Simulation summary

film of Nb (110) on Bi12SiO20 (110) by r2SCAN+rVV10 → shortest distance across 1.98 Å, interface dipole 0.808 eV
film of NiTe2 (0001) on BiS2 (10-1) by r2SCAN+rVV10 → shortest distance across 2.59 Å